First-principles data

| Crystal | Symmetry | Method | Result |
|---|---|---|---|
| PtTlPb | P4/nmm, tetragonal | r2SCAN+rVV10 | average volume per atom 24.6 Å^3/atom |
| Ti3TaN4 | R-3m, rhombohedral | r²SCAN | G-modulus 176 GPa; E-modulus 442 GPa |
| Sr3SbAs | Pnma, orthorhombic | r2SCAN+rVV10 | D_calc 4.08 g/cm^3; energy above the convex hull of competing phases 20 meV atom⁻¹; cohesive energy per atom 3.62 eV atom⁻¹ |
| Ba2B2O5 | Pbcn | r²SCAN | bulk modulus B_0 80 GPa |